{"formula": "near-interface W_Ga with added F in a-SiO2/a-InGaZnO4 (model 2)", "case": "4.0 Å from interface 1 on the amorphous InGaZnO4 side", "xc": "r2SCAN", "remark": "one site in one model; includes a wider rearrangement of the stack; an unsure charge correction; not checked against measurements", "binding energy (positive if bound) relative to interstitial F 7.0 Å into the amorphous InGaZnO4 (Fermi level at the VBM of amorphous InGaZnO4) [eV]": 0.42, "binding energy (positive if bound) relative to interstitial F 7.0 Å into the amorphous InGaZnO4 (Fermi level at mid-gap of amorphous InGaZnO4) [eV]": 0.96, "binding energy (positive if bound) relative to interstitial F 7.0 Å into the amorphous InGaZnO4 (Fermi level at the CBM of amorphous InGaZnO4) [eV]": 0.96}